{"compound": "Sr2CuO2I2", "system": "two-dimensional crystal, +1% biaxial strain in its plane", "method": "DFT-PBE", "remark": "doubtful", "density of states within about 0.2 eV of the Fermi energy [states/eV per atom]": 0.152, "average in-plane stress (tensile positive) [N/m]": 1.323}
{"compound": "W7Ta", "space_group": "C2/m", "method": "DFT-PBE", "crystallographic density Dx [g/cm³]": 18.65, "average nearest-neighbor distance ⟨dNN⟩ [angstrom]": 2.758, "unit-cell edge length a [angstrom]": 5.536, "b [angstrom]": 9.038, "unit-cell parameter c [angstrom]": 5.541, "conventional-cell β [deg]": 109.5}